Relaxed structures from a DFT study of gaseous CrO2(NMe2)2; name: bis(dimethylamido)dioxochromium

They can include metastable forms and fragments. An ion may have rearranged or come apart. Learned potentials proposed many of the starting structures.

The neutral form of CrO2(NMe2)2 (4 C, 1 Cr, 12 H, 2 N and 2 O atoms, singlet), relaxed in ωB97X-D3(BJ):
21
pbc="F F F"
Cr -0.764 0.961 0.516
O -1.278 2.145 -0.354
O -1.18 0.954 2.015
C 1.75 1.4 -0.736
N 1.028 0.979 0.449
C 1.842 0.312 1.447
H 2.122 0.531 -1.312
H 2.622 2.015 -0.45
H 1.098 1.997 -1.386
H 1.256 0.132 2.358
H 2.713 0.941 1.707
H 2.223 -0.658 1.075
C -1.523 -0.706 -1.658
N -1.369 -0.558 -0.224
C -1.44 -1.8 0.521
H -2.451 -1.261 -1.884
H -0.677 -1.266 -2.099
H -1.578 0.28 -2.138
H -1.437 -1.597 1.601
H -2.37 -2.341 0.267
H -0.586 -2.463 0.285

The cation of CrO2(NMe2)2 (4 C, 1 Cr, 12 H, 2 N and 2 O atoms, charge +1, doublet), relaxed in ωB97X-D3(BJ):
21
pbc="F F F"
Cr -0.748 0.951 0.499
O -1.245 2.12 -0.382
O -1.166 0.95 1.987
C 1.852 1.437 -0.722
N 1.119 0.865 0.391
C 1.934 0.373 1.486
H 2.568 0.692 -1.109
H 2.431 2.305 -0.36
H 1.17 1.76 -1.517
H 1.31 -0.055 2.278
H 2.525 1.211 1.895
H 2.641 -0.382 1.103
C -1.596 -0.772 -1.695
N -1.276 -0.667 -0.284
C -1.55 -1.853 0.506
H -2.671 -0.997 -1.802
H -1.031 -1.611 -2.134
H -1.363 0.161 -2.221
H -1.236 -1.713 1.547
H -2.635 -2.055 0.475
H -1.032 -2.719 0.06

The anion of CrO2(NMe2)2 (4 C, 1 Cr, 12 H, 2 N and 2 O atoms, charge -1, doublet), relaxed in ωB97X-D3(BJ):
21
pbc="F F F"
Cr -0.685 0.828 0.445
O -0.706 2.285 -0.206
O -1.606 0.52 1.71
C 2.035 0.396 -0.24
N 1.098 0.346 0.857
C 1.647 0.924 2.061
H 2.964 -0.168 0.001
H 2.34 1.437 -0.499
H 1.582 -0.047 -1.14
H 0.92 0.842 2.883
H 1.911 2.002 1.948
H 2.576 0.395 2.369
C -2.218 -0.249 -1.686
N -1.017 -0.448 -0.909
C -0.837 -1.832 -0.543
H -3.147 -0.532 -1.136
H -2.197 -0.858 -2.617
H -2.31 0.81 -1.974
H 0.084 -1.944 0.05
H -1.678 -2.229 0.071
H -0.756 -2.479 -1.445

The neutral form of CrO(NMe2)2 (4 C, 1 Cr, 12 H, 2 N and 1 O atoms, triplet), relaxed in ωB97X-D3(BJ):
20
pbc="F F F"
Cr -1.019 0.114 -0.454
O -2.386 0.457 -1.134
C 0.662 2.327 0.239
N -0.26 1.309 0.704
C -0.838 1.606 2
H 0.18 3.321 0.157
H 1.523 2.427 0.928
H 1.061 2.061 -0.754
H -1.541 0.812 2.301
H -0.054 1.673 2.779
H -1.393 2.564 1.996
C 1.205 -1.722 -0.091
N -0.007 -1.366 -0.807
C -0.363 -2.334 -1.833
H 1.441 -0.958 0.663
H 1.094 -2.696 0.421
H 2.062 -1.806 -0.786
H -0.523 -3.337 -1.395
H -1.286 -2.03 -2.346
H 0.441 -2.422 -2.588

The cation of CrO(NMe2)2 (4 C, 1 Cr, 12 H, 2 N and 1 O atoms, charge +1, doublet), relaxed in ωB97X-D3(BJ):
20
pbc="F F F"
Cr -0.916 -0.176 0.018
O -2.418 -0.424 -0.011
C 0.989 1.741 1.09
N -0.388 1.301 0.902
C -1.361 2.204 1.525
H 1.121 2.738 0.639
H 1.208 1.812 2.167
H 1.701 1.047 0.63
H -2.385 1.847 1.366
H -1.156 2.267 2.606
H -1.249 3.21 1.09
C 1.54 -1.35 -0.998
N 0.087 -1.363 -0.89
C -0.526 -2.479 -1.617
H 1.979 -0.515 -0.441
H 1.947 -2.295 -0.6
H 1.83 -1.263 -2.058
H -0.135 -3.429 -1.217
H -1.617 -2.461 -1.518
H -0.251 -2.411 -2.682

The anion of CrO(NMe2)2 (4 C, 1 Cr, 12 H, 2 N and 1 O atoms, charge -1, quartet), relaxed in ωB97X-D3(BJ):
20
pbc="F F F"
Cr -1.017 -0.092 -0.087
O -2.646 -0.248 -0.208
C 0.392 2.515 -0.018
N -0.24 1.472 0.741
C -0.593 1.916 2.06
H -0.256 3.415 -0.157
H 1.33 2.882 0.465
H 0.668 2.152 -1.022
H -1.088 1.108 2.624
H 0.296 2.241 2.654
H -1.297 2.783 2.055
C 0.864 -2.371 0.111
N 0.151 -1.477 -0.758
C 0.07 -1.992 -2.096
H 0.93 -1.951 1.13
H 0.386 -3.378 0.198
H 1.911 -2.555 -0.234
H -0.449 -2.979 -2.153
H -0.49 -1.299 -2.746
H 1.077 -2.142 -2.558
